DFT results

ωB97M-V//PBE0-D3(BJ) predicts that the gas-phase reaction BH2OC(CH3)(CHC(CH3)(O)) → BHOC(CH3)(CHC(CH3)(O)) + H (remark: not checked against measurements) has a reaction enthalpy at 298 K of 245.2 kJ/mol.
PBE0-D3(BJ)//ωB97X-D3(BJ) gives Mo(CO)5 + SiH2Cl2 → Mo(SiH2Cl)Cl(CO)5 (gas phase, oxidative addition) (remark: the same calculation in ωB97M-V missed its lab check on transition metals' reaction enthalpies) a reaction enthalpy at 298 K of -2.0 kJ/mol.